| Compound | Space group | System | Method | Remark | Result |
|---|---|---|---|---|---|
| CrIr2 | Cmcm | (001) surface plane, 8.5 Å film | HSE12 | - | electronic DOS in a window of about ±0.2 eV centered on the Fermi energy 0.651 states/eV per atom |
| Fe3Co3Ni | P1 | Ga atom occupying a Co lattice site (next to 4 Co, 6 Fe and 4 Ni), 1 in 12 | AM05 | doubtful: it includes the strain energy of another functional's geometry | substitution energy E_sub -0.73 eV |
| Si | - | substitutional Co, 1 in 32 | WC | - | net spin magnetisation per cell 1 Bohr magnetons; largest atomic spin magnetic moment 0.491 Bohr magnetons |
| K2Cd2STe2 | C2/m | Cl atom occupying a S lattice site, 1 in 4 | hybrid DFT (HSE06) | - | substitution energy E_sub 0.39 eV |
| PdAuBi6 | R-3 | (11-20) surface, 3.5 Å film | HISS | - | calculated Eg 0.00 eV |
| Ti3Ru2 | P4/mmm | neutral Ti-on-Ru antisite (site 2 of 2), 40-atom cell | hybrid DFT (HSE06) | - | electronic DOS in a window of about ±0.4 eV centered on the Fermi energy 0.463 states/eV per atom |
| Fe5Ir | Cmmm | (100) surface plane, 6.1 Å film | HISS | - | electron work function 4.66 eV |
| Hf4Rh3Zn | I4/mmm | (100) surface plane, 9.2 Å film | DFT (r2SCAN) | - | mean nearest-neighbour distance 2.658 Å; film thickness measured between the outermost atomic centers 7.305 Å; minimum distance between any two atoms 2.567 Å |